Simulation summary

At the r²SCAN level, HfZr2Al (P4/mmm, #123) shows a colour CIELAB (L*) of 80, a colour CIELAB (a*) of 2, a colour CIELAB (b*) of 10 and a colour CIELAB (C*) of 10.

At the r²SCAN level, Ba2RhIr (Amm2, #38) shows a colour CIELAB (L*) of 73, a colour CIELAB (a*) of 0.00, a colour CIELAB (b*) of 0.00 and a colour CIELAB (C*) of 0.00.

According to r²SCAN, SrZn3In (I4mm, #107) has a colour CIELAB (L*) of 85, a colour CIELAB (a*) of -7, a colour CIELAB (b*) of 13 and a colour CIELAB (C*) of 15.

At the r²SCAN level, Hf3Mo2Zn (Cmmm, #65) shows a colour CIELAB (L*) of 74, a colour CIELAB (a*) of 6, a colour CIELAB (b*) of 0.00 and a colour CIELAB (C*) of 6.

According to r²SCAN, Mg3Zr2In3 (Pmmm, #47) has a colour CIELAB (L*) of 78, a colour CIELAB (a*) of 0.00, a colour CIELAB (b*) of 5 and a colour CIELAB (C*) of 5.

According to r²SCAN, Cu2Ag2Au7 (Imm2, #44) has a colour CIELAB (L*) of 84, a colour CIELAB (a*) of 4, a colour CIELAB (b*) of 9 and a colour CIELAB (C*) of 10.

According to r²SCAN, Hf2RhPt5 (Pbam) has a colour CIELAB (L*) of 77, a colour CIELAB (a*) of 5, a colour CIELAB (b*) of -4 and a colour CIELAB (C*) of 6.

According to r²SCAN, CuAl3 (Pnma, #62) has a colour CIELAB (L*) of 91, a colour CIELAB (a*) of 1, a colour CIELAB (b*) of -1 and a colour CIELAB (C*) of 2.

According to r²SCAN, Ca2Cu4GeSi3 (P-4m2) has a colour CIELAB (L*) of 78, a colour CIELAB (a*) of 6, a colour CIELAB (b*) of 21 and a colour CIELAB (C*) of 21.

At the r²SCAN level, Ni2CoGe (I4/mmm) shows a colour CIELAB (L*) of 83, a colour CIELAB (a*) of 1, a colour CIELAB (b*) of 6 and a colour CIELAB (C*) of 6.

According to r²SCAN, HfCu5Al7 (Imm2, #44) has a colour CIELAB (L*) of 82, a colour CIELAB (a*) of -1, a colour CIELAB (b*) of 0.00 and a colour CIELAB (C*) of 1.

According to r²SCAN, LaZrNbN3 (P21/m) has a colour CIELAB (L*) of 65, a colour CIELAB (a*) of 1, a colour CIELAB (b*) of -3 and a colour CIELAB (C*) of 3.

At the r²SCAN+rVV10 level, Ni5SbSe2 (I4/mmm) shows a colour CIELAB (L*) of 82, a colour CIELAB (a*) of -4, a colour CIELAB (b*) of 13 and a colour CIELAB (C*) of 14.

According to r²SCAN, MoMnIr6 (P4/mmm, #123) has a colour CIELAB (L*) of 86, a colour CIELAB (a*) of 0.00, a colour CIELAB (b*) of 0.00 and a colour CIELAB (C*) of 0.00.

According to r²SCAN, ScZrSi (P4/nmm) has a colour CIELAB (L*) of 78, a colour CIELAB (a*) of -5, a colour CIELAB (b*) of 0.00 and a colour CIELAB (C*) of 5.

According to r²SCAN, Li4Ag4Au (I4/mmm, #139) has a colour CIELAB (L*) of 94, a colour CIELAB (a*) of -1, a colour CIELAB (b*) of 4 and a colour CIELAB (C*) of 4.